K4SrSe2F2 (space group P4/mmm), +2.4% uniaxial strain along [001]; SevenNet-l3i5+D3(BJ) (machine-learned potential); strain energy 0.857 meV atom⁻¹; uniaxial normal stress (compression negative) 0.301 GPa
ordered GaP0.2As0.8 (space group R3m), (0001) biaxial strain, ε = -0.5%; GGA-PBE; strain energy 0.655 meV atom⁻¹; avg. in-plane stress (+ = tension) -0.771 GPa
KI (potassium iodide) (space group Pm-3m), (110) biaxial strain, ε = +0.8%; LDA; strain energy 0.445 meV atom⁻¹; avg. in-plane stress (+ = tension) 0.245 GPa
RbBr (rubidium bromide) (space group Pm-3m), (001) biaxial strain, ε = -2%; PBEsol+D3(BJ); strain energy 4.054 meV atom⁻¹; avg. in-plane stress (+ = tension) -1.014 GPa
Cu3Al5 intermetallic (space group Pmm2), under uniaxial strain of -1.5% in the [001] direction; PET-OMat-S (machine-learned potential); strain energy 0.953 meV atom⁻¹; uniaxial normal stress (compression negative) -1.549 GPa
TaWCo6 intermetallic (space group P-6m2), (11-20) biaxial strain, ε = +0.75%; EAM (force field); strain energy -0.190 meV atom⁻¹; avg. in-plane stress (+ = tension) 0.287 GPa
ordered PtPdGe0.5Si1.5 (space group Pm), under uniaxial strain of -1.5% in the [010] direction; SevenNet-l3i5 (machine-learned potential); strain energy 0.613 meV atom⁻¹; uniaxial normal stress (compression negative) -0.821 GPa
Li2MnF6 (lithium manganese fluoride) (space group P4_2/mnm), (001) biaxial strain, ε = -1.6%; MACE-MPA-0 (machine-learned potential); strain energy 1.911 meV atom⁻¹; avg. in-plane stress (+ = tension) -1.822 GPa
β-Ge3N4 (space group P63/m), -1% biaxial strain in the (0001) plane; GGA-PBE (remark: doubtful); strain energy 3.564 meV atom⁻¹
ordered YTa0.5Nb0.5O4 (space group C2), (010) biaxial strain, ε = +2.25%; GGA-PBE (remark: doubtful); strain energy 11.83 meV atom⁻¹
w-AlN, +2.4% strain along [0001], no Poisson relaxation; PBE+D3(BJ); strain energy 6.699 meV atom⁻¹; uniaxial normal stress (compression negative) 8.501 GPa
InScAl2O6 (indium scandium aluminum oxide) (space group P2_1/c), (001) biaxial strain, ε = +0.5%; PET-MAD-S 1.6 (machine-learned potential); strain energy 0.508 meV atom⁻¹; avg. in-plane stress (+ = tension) 1.452 GPa